CsO3Br(11-20) (#160), 16.1 Å film
functional: HISS+SOC
VBM depth below vacuum: 7.96 eV

YAgS2(0 0 1) (#113), 4.1 Å film
functional: hybrid DFT (HSE06)
VBM depth below vacuum: 6.62 eV

Pt3S2Se4, atomically thin sheet
functional: DFT (PBEsol)
VBM depth below vacuum: 5.78 eV

K2TlVSe4 (I-42m), (001) surface, 11.4 Å film
functional: DFT (PBEsol)
VBM depth below vacuum: 5.38 eV

Sr2Zn3O5, (010) surface slab, about 8 Å thick (on the ordered crystal's own axes), with Cd for the outermost Zn
functional: sX-LDA
VBM depth below vacuum: 5.31 eV

HfTiPt2Se8, atomically thin sheet
functional: rMS-RPBEl
remark: doubtful
VBM depth below vacuum: 5.21 eV

KPbF2Br(1 0 0) (#63), 11.9 Å film
functional: DFT (PBEsol)
VBM depth below vacuum: 6.24 eV

WMoSSe3 (#26), atomically thin sheet, 3 layers
functional: TASK
remark: doubtful
VBM depth below vacuum: 5.52 eV

UO2F2, hydrogen replacing fluorine in a sheet, 1 in 14
functional: DFT (r2SCAN)
VBM depth below vacuum: 9.24 eV

Sn2GeSe6 (#12), atomically thin sheet, 2 layers
functional: rev-vdW-DF2
VBM depth below vacuum: 5.97 eV

Ba2TlPCl2(11-20) (#187), 4.4 Å film
functional: WC
VBM depth below vacuum: 3.00 eV

BaCaCdAsBi(1 0 0) (#36), 9.1 Å film
functional: SG4
VBM depth below vacuum: 3.53 eV

Hf5SSe8Te (#8), atomically thin sheet, 2 layers
functional: HSE06+D3
VBM depth below vacuum: 5.93 eV

Na2CN2(1 0 0) (#12), 14.2 Å film
functional: hybrid DFT (HSE06)
VBM depth below vacuum: 4.75 eV

AlPSiS, atomically thin sheet
functional: hybrid DFT (HSE06)
remark: doubtful
VBM depth below vacuum: 6.80 eV

BaVS3(1 1 0) (#36), 5.7 Å film
functional: DFT (r2SCAN)
remark: doubtful: this method may have relaxed the cell to another structure than the given one
VBM depth below vacuum: 3.87 eV